## Zr3RhAu2Al3 (P-62m, no. 189)
DFT (r2SCAN) results
intraband plasma frequency: 2.77 eV
RMS Fermi velocity: 3.60 ×10⁵ m/s
ρ_0 × λ: 25.2 ×10⁻¹⁶ Ω m²
ω_p,min: 2.05 eV
largest intraband plasma frequency: 3.82 eV
product of resistivity and electron mean free path along the most favourable axis: 12.4 ×10⁻¹⁶ Ω m²

## V5WMo2 (Pbam, no. 55)
DFT (r2SCAN) results
intraband plasma frequency: 4.06 eV
RMS Fermi velocity: 3.41 ×10⁵ m/s
ρ_0 × λ: 11.1 ×10⁻¹⁶ Ω m²
ω_p,min: 3.79 eV
largest intraband plasma frequency: 4.47 eV
product of resistivity and electron mean free path along the most favourable axis: 9.70 ×10⁻¹⁶ Ω m²

## MnGa (I41/amd)
DFT (r2SCAN) results
intraband plasma frequency: 4.96 eV
RMS Fermi velocity: 6.70 ×10⁵ m/s
ρ_0 × λ: 16.2 ×10⁻¹⁶ Ω m²
ω_p,min: 3.43 eV
largest intraband plasma frequency: 5.57 eV
product of resistivity and electron mean free path along the most favourable axis: 13.7 ×10⁻¹⁶ Ω m²

## MgPdGa4 (Cmcm, no. 63)
DFT (r2SCAN) results
intraband plasma frequency: 5.61 eV
RMS Fermi velocity: 8.43 ×10⁵ m/s
ρ_0 × λ: 14.1 ×10⁻¹⁶ Ω m²
ω_p,min: 4.73 eV
largest intraband plasma frequency: 6.44 eV
product of resistivity and electron mean free path along the most favourable axis: 11.5 ×10⁻¹⁶ Ω m²